DFT-HSE06 predicts that the C–vacancy pair moving on the O sublattice in cubic O3Sc2 [Ia-3] (path: the lowest for long-range travel, charge 0) (remark: not checked against measurements) has a migration barrier of 2.46 eV.

DFT-PBEsol predicts that diffusion of the Co self-interstitial along the coincidence interface of B20 CoSi(001) with bcc Ta(110) (matched at 6:15 surface cells, rotated by 1°, Ta strained by 2.7% and -3.2%) (remark: the same calculation in r2SCAN missed its lab check; an idealized interface; a path might leave an antisite behind; not relaxed in its magnetic state; the interface was relaxed in a higher electronic state) has a [100] migration barrier of 2.76 eV, a [010] migration barrier of 2.86 eV, a minimum migration barrier over directions, relative to the bulk value of 1.47 eV and a migration barrier in the easiest direction minus the bulk's, plus the segregation energy of -3.09 eV.

DFT-HSE06 gives Cr_i diffusion in m-HfO2 (path: the lowest for long-range travel along one line, charge +3) (remark: not checked against measurements) a migration barrier of 2.54 eV.

DFT-PBEsol predicts that a Si self-interstitial (Si_i) in Rh2Si [Pnma] (remark: the same calculation in r2SCAN missed its lab check on diffusion in compounds) has an a-axis diffusion barrier of 0.65 eV, an activation energy for diffusion along a (formation + migration), stoichiometric crystal at 300 °C of 4.68 eV, a migration barrier along the a axis relative to the lowest metastable state on the path of 0.50 eV, an Em along b of 0.33 eV, a total diffusion barrier along the b axis including defect formation, at stoichiometry and 300 °C of 4.36 eV and a migration barrier along c of 1.00 eV.

DFT-PBEsol predicts that Ru_i diffusion in 4H-CSi (path: the lowest for long-range travel within one plane, charge 0) (remark: not checked against measurements) has a migration barrier of 1.63 eV.

RPBE predicts that a Si self-interstitial (Si_i) in SiZr [Cmcm] (remark: the same calculation in r2SCAN missed its lab check on diffusion in compounds; a lower path may exist) has an Em along b of 2.49 eV and a total diffusion barrier along the b axis including defect formation, at stoichiometry and 300 °C of 6.84 eV.

DFT-PBEsol predicts that an Al monovacancy (V_Al) in Al3Zr4 [P6/mmm] (remark: the same calculation in r2SCAN missed its lab check on diffusion in compounds) has a migration barrier perpendicular to the c axis of 1.04 eV and a basal-plane diffusion activation energy Q, E_f + Em, stoichiometric composition at 300 °C of 3.09 eV.

DFT-r2SCAN predicts that Lu_Si-V_Si pair in LuSi [Cmcm] (remark: this method missed its lab check on diffusion in compounds; a lower path may exist) has an Em along b of 4.13 eV and a total diffusion barrier along the b axis including defect formation, at stoichiometry and 300 °C of 9.25 eV.

optB86b-vdW on r2SCAN geometries predicts that Ta_i diffusion in HfN [Fm-3m] (remark: not checked against measurements) has an Em (3D) of 1.56 eV and a dissolution energy of Ta at the rate-limiting saddle point (reference: bulk tantalum) of 13.10 eV.

DFT-r2SCAN gives the Ru–vacancy pair moving on the Ti sublattice in C54 Si2Ti (path: the lowest for long-range travel along one line) (remark: not checked against measurements) a migration barrier of 4.28 eV.

optB86b-vdW on r2SCAN geometries gives Ru_i diffusion in CTa2 [P-3m1] (remark: not checked against measurements; a lower, disordered structure isn't counted) a barrier to migration parallel to the (001) plane of 2.34 eV, an Em (3D) of 2.96 eV and a dissolution energy of Ru at the rate-limiting saddle point (reference: bulk ruthenium) of 8.63 eV.

DFT-r2SCAN predicts that Al self-interstitial migration along the CsCl-type IrAl Σ3[1-10](112) STGB (remark: not checked against measurements; a path might leave an antisite behind; may depend on the cell's width) has a [11-1] migration barrier of 1.21 eV, a minimum migration barrier over directions, relative to the bulk value of 0.36 eV and a migration barrier in the easiest direction minus the bulk's, plus the segregation energy of -2.89 eV.

DFT-r2SCAN gives diffusion of the Al vacancy along the coincidence interface of CoAl(110) with Si-terminated 3C-SiC(111) (matched at 8:11 surface cells, rotated by 12.4°, SiC strained by 3.1% and -3.3%) (remark: this method missed its lab check; an idealized interface; the host has moments that may be an artifact; not relaxed in its magnetic state; a lower path may exist; the interface was relaxed in a higher electronic state) a [001] migration barrier of 2.72 eV, a [1-10] migration barrier of 3.09 eV, a minimum migration barrier over directions, relative to the bulk value of -0.37 eV and a migration barrier in the easiest direction minus the bulk's, plus the segregation energy of -1.51 eV.

optB86b-vdW on r2SCAN geometries predicts that Co_i diffusion in Si2W [I4/mmm] (remark: not checked against measurements) has a migration barrier Em (∥ [001]) of 3.77 eV and an upper bound on the barrier to 3D long-range migration, Em of 3.83 eV.

DFT-r2SCAN gives diffusion of the Al self-interstitial along the metastable form of the coincidence interface of NiAl(110) with N-terminated wurtzite AlN(000-1) (matched at 8:11 surface cells, rotated by 12.4°, AlN strained by 3.7% and -2.7%) (remark: this method missed its lab check; an idealized interface; the defect's lowest form includes an antisite, and might come apart; a path might leave an antisite behind; may depend on the cell's width; the clean interface may be only metastable) a [001] migration barrier of 3.12 eV, a minimum migration barrier over directions, relative to the bulk value of 1.22 eV and a migration barrier in the easiest direction minus the bulk's, plus the segregation energy of -4.46 eV.

DFT-PBEsol gives As migration by the interstitial mechanism in HfZrO4 [Pc] (an ordered alloy, path: the lowest for long-range travel along one line, charge -1) (remark: not checked against measurements) a migration barrier of 0.65 eV.